Simulation summary

Within HSE06+BSE, GaTaO4 in Cmmm is found to have an exciton binding energy (lowest direct state) of 0.460 eV and an index of refraction at 589 nm (excitons included) of 2.216.
SiSO in I212121 was studied in HSE06+BSE, where its exciton binding energy (lowest direct state) equals 0.686 eV and its index of refraction at 589 nm (excitons included) equals 2.039.
ordered BBr0.5I2.5 in Pm, no. 6 (at 6 GPa) was studied in HSE06+BSE, where its exciton binding energy (lowest direct state) equals 0.518 eV.
Within G0W0+BSE, trigonal lithium niobate (-0.5% biaxial strain in the (11-20) plane) is found to have an exciton binding energy (lowest direct state) of 0.684 eV, a lowest optically allowed excitonic transition energy of 5.198 eV and an index of refraction at 589 nm (excitons included) of 2.277. In experiments on unstrained LiNbO3 (R3c), the refractive index is 2.2 (at 1060 nm, 298 K).
SiO2 (silica) in P6322, no. 182 (+2.4% uniaxial strain along [0001], other dimensions held) was studied in HSE06+BSE, where its exciton binding energy (lowest direct state) equals 1.354 eV and its index of refraction at 589 nm (excitons included) equals 1.504. Experimentally, unstrained SiO2 (quartz) has a refractive index of 1.544 (white light). Experimentally, unstrained SiO2 (α-quartz, P3121) has an exciton binding energy of 0.6 eV (single crystal, approximate, absorption edge minus first exciton peak).
NaZnAsO4 (sodium zinc arsenate) in I-4, no. 82 (+2% uniaxial strain along [100]) was studied in HSE06+BSE, where its exciton binding energy (lowest direct state) equals 0.721 eV, its lowest optically allowed excitonic transition energy equals 4.469 eV and its index of refraction at 589 nm (excitons included) equals 1.784.
wurtzite beryllium sulfide (at 8 GPa) was studied in HSE06+BSE, where its exciton binding energy (lowest direct state) equals 0.412 eV and its index of refraction at 589 nm (excitons included) equals 2.509.
TiSi2O6 in P-31m, no. 162 was studied in HSE06+BSE, where its exciton binding energy (lowest direct state) equals 0.943 eV, its lowest optically allowed excitonic transition energy equals 3.301 eV and its index of refraction at 589 nm (excitons included) equals 2.259.